Calculated properties

With PBEsol on rescaled r²SCAN geometries, we obtain for a free-standing wire, 0.75 nm across and running along [111], of Al (Fm3̄m) (19-atom repeat unit, axial transport at 300 K) (remark: not checked against measurements) a ballistic conductance (Fermi level shifted by -0.2 eV) of 2.05 G₀, a ballistic conductance (Fermi level shifted by -0.1 eV) of 3.10 G₀, a ballistic conductance (Fermi level shifted by +0.1 eV) of 5.10 G₀ and a ballistic conductance (Fermi level shifted by +0.2 eV) of 3.87 G₀.
With PBEsol on rescaled r²SCAN geometries, we obtain for a free-standing wire, 1.04 nm across and running along [110], of Au (Fm3̄m) (14-atom repeat unit, axial transport at 300 K) (remark: not checked against measurements) a ballistic conductance of 11.6 G₀, a ballistic conductance per cross-sectional area of 1.09 ×10¹⁵ S/m², a ratio to the bulk's ballistic conductance per area of 1.19 and a ratio to the bulk's conductivity (at the same constant relaxation time) of 1.06.
Calculations on a free-standing wire, 0.61 nm across and running along [100], of Cu (Fm3̄m) (9-atom repeat unit, axial transport at 300 K) with PBEsol on rescaled r²SCAN geometries (remark: not checked against measurements) yield a ballistic conductance of 5.57 G₀, a ballistic conductance per cross-sectional area of 1.51 ×10¹⁵ S/m², a ratio to the bulk's ballistic conductance per area of 1.35 and a ratio to the bulk's conductivity (at the same constant relaxation time) of 1.10.
Calculations on a free-standing 0.63 nm diameter [110] nanowire of Ir (Fm-3m) (6 atoms per repeat, 300 K, current along the wire) with r²SCAN (remark: not checked against measurements; the relaxation wasn't fully converged; magnetic here, unlike the bulk, perhaps spuriously; functionals differ widely on its moments) yield a ballistic conductance of 7.76 G₀, a ballistic conductance per cross-sectional area of 1.91 ×10¹⁵ S/m², a ratio to the bulk's ballistic conductance per area of 0.952, a ratio to the bulk's conductivity (at the same constant relaxation time) of 0.634 and a share of the ballistic conductance in the majority spin channel of 38 %.
With RPBE on rescaled r²SCAN geometries, we obtain for a free-standing 1.53 nm diameter [110] nanowire of IrAl (Pm-3m) (58 atoms per repeat, as Al29Ir29, 300 K, current along the wire) (remark: not checked against measurements; functionals differ widely on its moments; its moments gain little, and may vanish with more k-points; the k-mesh may miscount a channel) a ballistic conductance of 11.6 G₀, a ballistic conductance per cross-sectional area of 0.477 ×10¹⁵ S/m², a ratio to the bulk's ballistic conductance per area of 1.49 and a ratio to the bulk's conductivity (at the same constant relaxation time) of 0.546.
With RPBE on rescaled r²SCAN geometries, we obtain for a free-standing wire, 0.95 nm across and running along [110], of Al₂Cu (I4/mcm) (periodic Al₂₈Cu₁₄ cell of 42 atoms, current parallel to the wire, at 300 K) (remark: not checked against measurements) a ballistic conductance of 3.46 G₀, a ballistic conductance per cross-sectional area of 0.362 ×10¹⁵ S/m², a ratio to the bulk's ballistic conductance per area of 0.410 and a ratio to the bulk's conductivity (at the same constant relaxation time) of 0.173.
With PBEsol on rescaled r²SCAN geometries, we obtain for a free-standing 0.96 nm diameter [111] nanowire of RhAl (Pm-3m) (28 atoms per repeat, as Al14Rh14, 300 K, current along the wire) (remark: not checked against measurements) a ballistic conductance (Fermi level shifted by -0.2 eV) of 1.98 G₀, a ballistic conductance (Fermi level shifted by -0.1 eV) of 3.39 G₀, a ballistic conductance (Fermi level shifted by +0.1 eV) of 2.93 G₀ and a ballistic conductance (Fermi level shifted by +0.2 eV) of 3.21 G₀.
Calculations on a free-standing wire, 0.42 nm across and running along [111], of Mo₃Si (Pm3̄n) (periodic Mo₆Si₂ cell of 8 atoms, current parallel to the wire, at 300 K) with r²SCAN (remark: not checked against measurements; partly reconstructed from the ideal cut) yield a ballistic conductance (Fermi level shifted by -0.2 eV) of 0.0229 G₀, a ballistic conductance (Fermi level shifted by -0.1 eV) of 0.0005 G₀, a ballistic conductance (Fermi level shifted by +0.1 eV) of 0.0009 G₀ and a ballistic conductance (Fermi level shifted by +0.2 eV) of 0.0397 G₀.